Calculations on C₈H₆O₅Zn [No. 15] with r²SCAN+rVV10 shifted to the HSE06 gap yield a refractive index along the c axis at 589 nm of 1.60, a refractive index along the b axis at 589 nm of 1.88 and a refractive index n at 589 nm for polarisation normal to (100) of 2.01.
With r²SCAN+rVV10 shifted to the HSE06 gap, we obtain for C16H15N3S2 [P-1] a refractive index for 589 nm light polarised at an angle of 53° to the a-axis of 1.71, a n(589 nm) at 30° from the b axis of 2.04 and a refractive index for 589 nm light polarised at an angle of 39° to the a-axis of 2.98.
Calculations on ErTb₂Tl₃Se₆ [No. 12] with r²SCAN+rVV10 shifted to the HSE06 gap yield an index of refraction for a-polarized light (589 nm) of 2.95, a refractive index along the b axis at 589 nm of 2.95 and an index of refraction at 589 nm for light polarized perpendicular to the ab-plane of 3.07.
Calculations on CrV₃Sb₂P₆O₂₄ [No. 1] with r²SCAN+U shifted to the HSE06 gap yield a n(589 nm) at 45° from the b axis of 1.79, a refractive index for 589 nm light polarised at an angle of 14° to the a-axis of 1.81 and a n (λ = 589 nm, E nearly ⊥ ab) of 1.89.